When the gas-phase oxygen transfer Ru(dmbd)(CO)2 + N2O → RuO(dmbd)(CO)2 + N2 (dmbd: 2,3-dimethylbutadiene) is calculated with transition-state theory with Eckart tunneling on PBE0-D3(BJ)//ωB97X-D3(BJ) (remark: the same calculation in ωB97M-V missed its lab check on rates; spin-contaminated; part of the path wasn't followed, so the barrier may be higher), the log₁₀[k∞(100 °C)/(cm³ molec⁻¹ s⁻¹)] is -26.9, the log₁₀[k∞(200 °C)/(cm³ molec⁻¹ s⁻¹)] is -24.1, the log₁₀[k∞(300 °C)/(cm³ molec⁻¹ s⁻¹)] is -22.2 and the log₁₀[k∞(400 °C)/(cm³ molec⁻¹ s⁻¹)] is -20.9.
When the gas-phase reaction Si(CH3)2(N(CH3)2)2 + SiF(OSiH3)3 → SiF(CH3)2(N(CH3)2) + Si(OSiH3)3(N(CH3)2) (second reactant: a molecular model of a fluoride; surface modeled: silica) is calculated with transition-state theory with Eckart tunneling on PW6B95-D3(BJ)//ωB97X-D3(BJ) (remark: not checked against measurements), the log₁₀[k∞(100 °C)/(cm³ molec⁻¹ s⁻¹)] is -27.1, the log₁₀[k∞(200 °C)/(cm³ molec⁻¹ s⁻¹)] is -25.1, the log₁₀[k∞(300 °C)/(cm³ molec⁻¹ s⁻¹)] is -23.8 and the log₁₀[k∞(400 °C)/(cm³ molec⁻¹ s⁻¹)] is -22.8.